First-principles data

Within GGA-PBEsol, Ni₉Al₂Ge(0001) surface in P-3m1 (6.1 Å slab) is found to have a total magnetic moment per atom of 0.13 Bohr magnetons per atom.
FeTi₂S₄(001) surface in C2/m (10.0 Å slab) was studied in GGA-PBEsol (remark: doubtful: it includes the strain energy of another functional's geometry), where its E_surf equals 1.76 J/m².
A sheet of TiIrBr6 in C2 (1 layer) was studied in HSE, where its electron affinity χ equals 4.18 eV.
Na₃LiAl₄O₈ in C2 was studied in GGA-PBEsol, where its density ρ equals 2.664 g/cm^3, its average nearest-neighbor distance equals 1.869 Å, its lattice parameter along the a axis equals 7.613 Å, its b equals 7.393 Å, its c lattice constant equals 6.907 Å and its lattice angle β of the conventional cell equals 90.02 °.
Within LDA, PbSn₄Se₅(100) surface in I4/mmm (8.5 Å slab) (remark: doubtful: it includes the strain energy of another functional's geometry) is found to have an E_surf of 0.46 J/m².
Mg₄Ni₃(001) surface in C2/m (5.3 Å slab) was studied in r²SCAN, where its E_surf equals 1.26 J/m².
A 2D sheet of rhombohedral molybdenum(IV) sulfide (2L) was studied in GGA-PBEsol (remark: doubtful), where its average electron effective mass equals 0.77 m_e.
Within PBE+D3(BJ), As₄S₃Se₃ in Cm (remark: without LO-TO splitting) is found to have a top zone-centre optical mode of 324 cm⁻¹.
Within GGA-PBE, Cd₃HgTe₄ in P-43m is found to have a density ρ of 5.977 g/cm^3, an average nearest-neighbor distance of 2.868 Å, a lattice parameter along the a axis of 6.628 Å, an average bond length from Hg to its 4 closest atoms of 2.880 Å and an average bond length from Cd to its 4 closest atoms of 2.867 Å.
Within r2SCAN+D4, the (11-20) surface of Ga2NAs in P3m1 (7.1 Å film) is found to have an electron affinity χ of 4.30 eV.
A 2D sheet of germanous oxide in P4/nmm (5L) was studied in HSE06@PBE, where its calculated band gap equals 1.69 eV.
A neutral Te interstitial in ZrTe in P-6m2 (36-atom cell) was studied in GGA-PBEsol, where its density of states N(E) averaged over approximately EF ± 0.4 eV equals 0.329 states/eV per atom.